At the LDA+U level, a (11-20)-oriented surface of rhombohedral MnNiF6 [R-3] (4.9 Å film) shows a net magnetic moment μ of 0.6 μ_B/atom.

At the r²SCAN+rVV10 level, a (100)-oriented surface of tetragonal Si2C [I-4m2] (6.5 Å film) shows a calculated energy band gap of 0.0 eV.

At the WC level, the (110) surface of MnRhPtAl [F-43m] (6.4 Å film) shows a density of states N(E) averaged over approximately E_F ± 0.2 eV of 0.678 states/eV per atom, a spin polarization near E_F of -1.99 % and a highest spin magnetic moment among all atomic sites of 3.796 μB.

According to PBEsol, Hf substituting for Nb (HfNb) in tetragonal TaNb2MoCo8 [P-4m2] (1 in 4) (remark: doubtful) has a total magnetization of the cell of 3.035 μB.

At the mBEEF level, Sn substituting for As in CoAsO4 [Pnc2] (1 in 4) shows a calculated largest E_g near the Fermi energy of 0.789 eV and a calculated occupied-unoccupied gap of 0.000 eV.

According to HISS, a (100)-cut slab of Ba2SrS3 (about 11 Å thick ({110} on the underlying cubic axes), with Ra for the outermost Ba) has a calculated energy band gap of 3.0 eV.

At the HSE06 level, the (11-20) surface of HgZnSSe [R3m] (4.0 Å film) shows a calculated energy band gap of 2.8 eV.

According to HISS, cubic CsRb2ScF6 [Fm-3m] (remark: doubtful: it includes the strain energy of another functional's geometry) has an alloy formation enthalpy from the Fm-3m parent compounds Cs3ScF6 and Rb3ScF6 of 45.42 meV/atom.

At the HSE06 level, a (110)-oriented surface of tetragonal Ti2MoFe [P4/mmm] (4.3 Å film) (remark: doubtful: it includes the strain energy of another functional's geometry) shows a specific surface energy of 2.6 J m-2.

At the OFR2 level, Pd substituting for Fe in bcc Fe [Im-3m] (6.25% Pd) shows a density of states N(E) averaged over approximately E_F ± 0.4 eV of 0.908 states/eV per atom, a spin polarization near E_F of -14.34 %, a total magnetization of the cell of 38.43 μB and a highest spin magnetic moment among all atomic sites of 2.624 μB.

At the HSE06 level, Zr substituting for Ti (ZrTi) in cubic Ti6Pt7Al16 [Fm-3m] (1 in 6) shows a substitutional energy of -0.6 eV.

At the MACE-MPA-0 (machine-learned potential) level, tetragonal ordered Ba0.5Sr0.5TiSn2O6 [I4mm] (remark: doubtful: it relaxed to a cell whose proportions differ from the given one's by over 8%) shows a highest Γ-point phonon frequency of the simulation cell of 770.9 cm⁻¹ and an alloy formation enthalpy from the P4mm parent compounds BaTiSn2O6 and SrTiSn2O6 of 1.552 meV/atom.

At the LDA+U level, a neutral O vacancy (4-fold site) in LiNi2IO6 [R3] (40-atom cell) shows a total magnetization of the cell of 0.000 μB and a highest spin magnetic moment among all atomic sites of 1.696 μB.

According to MACE-MPA-0 (machine-learned potential), cubic Mg2Sc6O [Fm-3m] has a VRH shear modulus G of 31.41 GPa, a Young's modulus E in the Hill approximation of 82.13 GPa, a C11 of 86.48 GPa, a C12 of 63.25 GPa, a C44 of 59.53 GPa and a ν_H of 0.307.

According to HSE06, the (001) surface of TaPt8 [I4/mmm] (7.8 Å film) (remark: doubtful: it includes the strain energy of another functional's geometry) has a specific surface energy of 2.4 J m-2.

According to PBEsol, the (110) surface of Hf5MoFe4 [P4/mmm] (6.6 Å film) has a density of states N(E) averaged over approximately E_F ± 0.2 eV of 1.225 states/eV per atom, a spin polarization near E_F of -31.08 % and a highest spin magnetic moment among all atomic sites of 1.365 μB.

At the PBEsol+DMFT level, Co substituting for Pt (CoPt) (next to 8 Al and 4 Pt) in tetragonal MnPt3Al2 [P4/mmm] (1 in 12) shows a largest screened d-shell local moment in the paramagnetic phase of 3.926 μB and a largest equal-time local magnetic moment of any d shell of 4.020 μB.

At the HSE06 level, Mg3Y3Au2Ga [P-62m] shows a density of states N(E) averaged over approximately E_F ± 0.4 eV of 0.530 states/eV per atom.

At the PBEsol level, tetragonal RbMoPO5Cl [P4/nmm] shows an average volume per atom of 17 Å3/atom.

According to HISS, the (101) surface of Sc3Ru2Al [P4/mmm] (9.2 Å film) has an electron work function of 3.5 eV.

According to PBEsol, a (001)-oriented surface of NaCl-type CeSb (6.3 Å film) has a specific surface energy of 0.7 J m-2.

According to TASK, a neutral Cu interstitial in LaMnSbO6 [P312] (27-atom cell) has a total magnetization of the cell of 10 μB and a highest spin magnetic moment among all atomic sites of 3.309 μB.

According to PET-OMat-S (machine-learned potential), tetragonal RhCo2 [P4/nmm] has an average volume per atom of 12 Å3/atom.

At the PBEsol level, a neutral Nb-on-Ru antisite (site 2 of 2) in Nb5Ru3 [P4/mmm] (32-atom cell) shows a density of states N(E) averaged over approximately E_F ± 0.4 eV of 0.968 states/eV per atom.

At the PBEsol level, a (100)-oriented surface of tetragonal U2Ni2Sn [P4/mbm] (10.0 Å film) shows a specific surface energy of 1.8 J m-2.

At the LDA level, the neutral H interstitial (H_{i}) in monoclinic Rb2CdZn2O4 [C2/m] (36-atom cell, from the pure elements) (remark: doubtful: it includes the strain energy of another functional's geometry) shows a formation energy of 0.2 eV.

According to SevenNet-l3i5 (machine-learned potential), Al substituting for Si in CeMo2CSi2 [P4/mmm] (1 in 8) has a substitutional energy of 0.8 eV.

According to PBEsol, rhombohedral CdAlSbS [R3m] has a calculated energy band gap of 0.2 eV.

According to r²SCAN+SOC, Sb substituting for Si (SbSi) (9-fold site) in hexagonal MgRh6Si4 [P-6m2] (1 in 12) has a density of states N(E) averaged over approximately E_F ± 0.4 eV of 0.357 states/eV per atom.

At the HSEsol level, the (11-20) surface of CoAuIn [P3m1] (4.4 Å film) shows a net magnetic moment μ of 0.6 μ_B/atom.

At the r2SCAN level, Li substituting for Ag in Mo7Ag [C2/m] (1 in 4) shows a density of states N(E) averaged over approximately E_F ± 0.4 eV of 0.668 states/eV per atom.

At the HSE06 level, Hf5ZrC4N2 [P3m1] shows a density of states N(E) averaged over approximately E_F ± 0.4 eV of 0.136 states/eV per atom.